First-principles data

Task: estimate the HSE result for the (10-11) surface of rhombohedral LaFeO3 (R-3c) (ending in half a plane of LaO over O, from the bulk band edges).
Answer: E_vac − E_CBM 1.71 eV

Task: estimate the r²SCAN result for Ba4RuIr2O10 (010) (Cmc21) (top layer 2 O, then 2 Ba and RuIrO2, from the bulk band edges).
Answer: E_vac − E_CBM 2.09 eV

Q: What does r2SCAN+U give for UV3O10 (100) (P-1) (top layer 2 O, then O, from the bulk band edges)?
A: The E_vac − E_CBM is 5.32 eV.

Task: estimate the HSE result for VSiF6 (01-12) (R-3) (top layer F, then 2 F, from the bulk band edges).
Answer: E_vac − E_CBM 1.45 eV

Q: What does r2SCAN+rVV10 give for the (10-10) surface of K5AuP2 (P63/mmc) (ending in half a plane of K over K3AuP2, from the bulk band edges)?
A: The E_vac − E_CBM is 0.98 eV.

Q: What does r2SCAN+rVV10 give for SrCaZnSb2 (010) (Cmc21) (top layer Sr, then Sb, from the bulk band edges)?
A: The E_vac − E_CBM is 2.24 eV.

Q: What does r²SCAN give for YNb3S6 (10-11) (P63/mcm) (top layer S, then S, Nb and S, from the bulk band edges)?
A: The E_vac − E_CBM is 4.14 eV.

Q: What does r²SCAN give for alpha-Sr2V2O7 (001) (top layer O, then SrO3, from the bulk band edges)?
A: The E_vac − E_CBM is 2.88 eV.

Q: What does r2SCAN+U give for K17Fe5O16 (010) (Cm) (top layer K, then K and O, from the bulk band edges)?
A: The E_vac − E_CBM is -0.59 eV.

Q: What does HSE give for Ag2HgSnSe2S2 (001) (C2) (top layer half a layer of Hg, then Se, from the bulk band edges)?
A: The E_vac − E_CBM is 5.09 eV.

Q: What does r²SCAN give for Tb3Si2S8I (20-1) (C2/c) (top layer S, then S and S, from the bulk band edges) (remark: 4f levels left out)?
A: The E_vac − E_CBM is 4.01 eV.

Q: What does HSE give for ordered BeSe0.5S0.5 (110) (I-42d) (top layer Be2SeS, then Be2SeS, from the bulk band edges)?
A: The E_vac − E_CBM is 3.03 eV.